Calculated properties

monoclinic HfO2 (P21/c), C on O's site next to Sn on Hf's site, in its lowest form at each charge by r²SCAN (remark: not checked against measurements) => charge-state +4 relaxation volume, Fermi level pinned to the valence band edge 12.0 Å3, relaxation volume in charge state +4 with the Fermi level at the conduction band minimum 15.4 Å3, formation energy shift per percent of tensile biaxial (001) strain, q = +4, at EF = EV -108 meV/%, formation energy strain slope, uniaxial tension ∥ [100], q = +4, EF − E_VBM = 0 82 meV/%
4H-silicon carbide, Be(Si)–P(Si) pair, ground-state structure at each charge state q by DD-r²SCAN (remark: not checked against measurements) => charge-state -1 relaxation volume, Fermi level pinned to the valence band edge -3.4 Å3, relaxation volume in charge state -1 with the Fermi level at the conduction band minimum -3.9 Å3, formation energy shift per percent of tensile biaxial (001) strain, q = -1, at EF = EV 129 meV/%, strain derivative of the defect formation energy for uniaxial stress along [100] (tensile strain positive), charge state -1, EF at the VBM, minimum over defect orientations 48 meV/%, maximum strain derivative of the defect formation energy over orientations, uniaxial tension along [100], charge state -1, Fermi level at the VBM 53 meV/%